DFT results

| Formula | System | Functional | Remark | E_seg relative to a substitutional site in bulk Cu (negative if bound) [eV] |
|---|---|---|---|---|
| Si at the Σ5 (310)[001] symmetric tilt grain boundary in fcc Cu | substituting for Cu 1.1 Å from the boundary plane, one solute atom per 0.81 nm² | r²SCAN | this method missed its lab check | -0.33 |